Calculated properties

adlayer of tmm on Ru(0001), 1.02 nm² cell, tmm: trimethylenemethane
functional: rev-vdW-DF2
remark: a forced packing, past saturation
mean energy of formation per adsorbate from CH₄(g) and H₂(g) at 5.9 per nm²: 4.44 eV

one additional B atom incorporated in an amorphous Ta₂N matrix, in one cell, at the highest saddle of the easiest endless path, with nearby atoms N 2.13, Ta 2.15, Ta 2.19, Ta 2.26, Ta 2.31, Ta 2.63 Å away, without zero-point energy
functional: DFT-r2SCAN
remark: not checked against measurements; for H in metallic glasses such barriers are mostly above the measured ones; a learned potential made the glass
activation energy of permeation (per atom, from α-rhombohedral B): 1.91 eV
diffusion barrier: 3.52 eV

gas-phase dissociative ionization e⁻ + GeH2(py) → GeH(py) + H⁺ + 2 e⁻, py: pyridine
functional: CCSD(T)//ωB97X-D3(BJ)
remark: not checked against measurements
thermodynamic threshold energy at 0 K: 16.52 eV

gaseous TeCl⁺, triplet, cation of: tellurium monochloride
functional: ωB97X-D3(BJ)
Hirshfeld charge on Te: 0.85 e
Hirshfeld charge on Cl: 0.15 e
Hirshfeld spin population ρ_spin(Te): 1.71
Hirshfeld spin population ρ_spin(Cl): 0.29

an isolated pair of neutral He and Cu atoms, lowest electronic state found, head-on collision, by centre-of-mass energy
functional: scalar-relativistic Hartree-Fock
remark: not checked against measurements
minimum interatomic separation R_min in a collision at 1000 eV: 0.2229 Å
minimum interatomic separation R_min in a collision at 3000 eV: 0.1238 Å

diamond cubic Si [Fd-3m], interstitial Fe, charge +1, spin 3/2, about C3v symmetry, nucleus: Fe with 10 Si at 2.42 to 2.80 Å, part of the defect and with the most spin
functional: r²SCAN on HSE06 geometries
Voronoi atomic spin population ρ: 2.556 electrons

thermal ALD of NbSi2 on Si-terminated NbSi2(10-12) from NbH3Cp2, then SiH3N(CH3)2, doses: 10 Pa for 2 s then 100 Pa for 10 s, with 5 s purges
functional: a mean-field microkinetic model on RPBE//rev-vdW-DF2 (worse than guessing on published processes)
remark: this model missed its lab check; the model has no sink for the precursor's carbon, so any that stays limits growth; saturation is unsure, as dense layers rebuild the surface; no growth of NbSi2; that may be false, as this functional puts deposition too far uphill
net Nb gain per ALD cycle at a substrate temperature of 200 °C: 0.00 atoms/nm²
net Si gain per ALD cycle at a substrate temperature of 200 °C: 0.00 atoms/nm²
net Nb gain per ALD cycle at a substrate temperature of 300 °C: 0.00 atoms/nm²
net Si gain per ALD cycle at a substrate temperature of 300 °C: 0.00 atoms/nm²
net Nb gain per ALD cycle at a substrate temperature of 400 °C: 0.00 atoms/nm²
net Si gain per ALD cycle at a substrate temperature of 400 °C: 0.00 atoms/nm²

Cl occupying the oxygen site in underdense a-InGaZnO₄ (ρ = 4.75 g cm⁻³), threefold O site in the pristine host with Ga at 1.82 Å and In at 2.06 and 2.11 Å, EF = EC, ½Cl₂ and ½O₂ as references
functional: HISS
remark: a learned potential made the glass; not checked against measurements; one site in one model; a lower form of another sort isn't counted
E_form, charge state +1: 2.56 eV

CH₂NC(CH₃)NC adsorbed on Ni-terminated δ-Ni₂Si(100) (axes b < a < c)
functional: rev-vdW-DF2
minimum bond length from adsorbed-species carbon to surface nickel: 1.77 Å
minimum bond length from adsorbed-species nitrogen to surface nickel: 1.96 Å
length of the longest C-N bond within the adsorbed species: 1.42 Å
intramolecular C–C bond length of the adsorbed species: 1.50 Å

Na single atom on pristine 1T-phase PtS₂ monolayer, free-standing, as adsorbed
functional: r²SCAN+rVV10
Bader partial charge of sodium: 0.89 e
shortest Na–S interatomic distance: 2.78 Å

pair of neutral Br and Bi atoms in vacuum, for the lowest-energy unrestricted determinant found
functional: scalar-relativistic r²SCAN
S² expectation value at an internuclear distance of 0.8 Å: 2.03
S² expectation value at an internuclear distance of 0.9 Å: 2.02
S² expectation value at an internuclear distance of 1 Å: 2.02
S² expectation value at an internuclear distance of 1.1 Å: 2.01
S² expectation value at an internuclear distance of 1.2 Å: 2.01
S² expectation value at an internuclear distance of 1.3 Å: 2.01

Pb₃Y [Pm3̄m], after r2SCAN structural relaxation
functional: HSE06 + Boltzmann transport with a constant mean free path
remark: the same calculation in r2SCAN missed its lab check
nH(295 K) from the magnitude of the mean Hall coefficient: 2.99 ×10²² cm⁻³
Hall mobility per nm of mean free path at 295 K: 2.08 cm²/(V s)